Formula & Space group & Theory & Lowest optical-branch frequency at the BZ center (negative for an imaginary mode) [cm-1] \\
\hline
Cu₂InSn & Pmc2₁ & DFT (PBEsol) & 58.32 \\
Nb₆MoNi₅ & Immm & MACE-MPA-0 (machine-learned potential) & -103.4 \\